antiferrodistortive SrTiO3, ruthenium on the titanium site (Ru(Ti)), charge +1, spin 3/2, about C1 symmetry, nucleus: Ru with 6 O at 1.90 to 1.96 Å, part of the defect and with the most spin by r2SCAN on HSE06 geometries (remark: not checked against measurements; some of the distortion may be the host's own) => e²Qq/h for ¹⁰¹Ru -4.50 MHz
α-Al2O3 (space group R-3c), Ru on Al's site, charge -2, spin 1/2, about C1 symmetry, nucleus: Ru with 6 O at 2.10 to 2.30 Å, part of the defect and with the most spin by HSE06 (remark: not checked against measurements; this charge is never the stable one) => e²Qq/h for ¹⁰¹Ru -156 MHz, quadrupole asymmetry parameter 0.06
rutile (TiO2), ruthenium on the titanium site (Ru(Ti)), charge -1, spin 1/2, about D2h symmetry, nucleus: Ru with 6 O at 2.00 to 2.05 Å, part of the defect and with the most spin by PBEsol on HSE06 geometries (remark: not checked against measurements) => e²Qq/h for ¹⁰¹Ru -105 MHz